Computed values

SnWO4 (C2/c, No. 15) was studied in r2SCAN+rVV10 with independent particles and HSE06's gap, where its electronic permittivity by independent particles equals 5.48, its Abbe number equals 11.2, its spread of the onset of absorption between polarisations equals 0.41 eV, its limiting solar efficiency of a film 500 nm thick equals 2.5 % and its absorption coefficient at 589 nm equals 0.00 per μm.
Within r²SCAN, NbIrSi (Pnma, No. 62) is found to have a spin polarisation of the current, negative for the minority spin of 0.0 %, a lowest plasma frequency of any direction of 1.62 eV, a highest plasma frequency of any direction of 2.10 eV, a resistivity times mean free path of 47.7 10⁻¹⁶ Ω m², a resistivity times mean free path, along the best axis of 37.7 10⁻¹⁶ Ω m² and a resistivity times mean free path, along the worst axis of 59.9 10⁻¹⁶ Ω m².
Within r²SCAN, U2Zr3SnSb3 (P63/mcm, No. 193) is found to have a volume of 23.4 Å³/atom.
CaPd3Zn2 (P6/mmm) was studied in PBEsol, where its volume equals 17.3 Å³/atom.